First-principles data

[DFT (r2SCAN)] fluorite AuAl2(110) under a thin melt-quenched SiO2 layer, layer loading 39 atoms per square nanometre, mean of 2 model structures, 153 Å² cell in plane (remark: a learned potential made the layer; the bare face reconstructs in this cell): d_Al-O (mean, added atom–substrate bonds) = 1.87 angstrom, d_Al-Si (mean, added atom–substrate bonds) = 2.67 angstrom, d_Au-Si (mean, added atom–substrate bonds) = 2.46 angstrom
[DFT (r2SCAN)] Al-terminated θ-CuAl2(110) with 16.0 O atoms per nm², deposited at random and annealed, mean of 2 samples, cut with its top layer 1.35 Å above the next (Al) layer, termination variant 1, 163 Å² surface cell: d_Al-O (mean, added atom–substrate bonds) = 1.81 angstrom
[DFT (r2SCAN)] annealed O adlayer on CsCl-type RhAl(110), randomly deposited, areal density 4.0 atoms/nm², mean of 2 realizations, slab cross-section 100 Å²: d_Al-O (mean, added atom–substrate bonds) = 1.77 angstrom, d_Rh-O (mean, added atom–substrate bonds) = 2.25 angstrom
[DFT (r2SCAN)] Al-terminated θ-CuAl2(100) under a thin melt-quenched SiO2 layer, coverage 39 atoms/nm², average of 2 configurations, as-cut spacing of 1.09 Å between the top substrate layer and the next (Al) layer, 115 Å² surface cell (remark: a learned potential made the layer; the bare face reconstructs in this cell): d_Al-O (mean, added atom–substrate bonds) = 1.83 angstrom, d_Al-Si (mean, added atom–substrate bonds) = 2.58 angstrom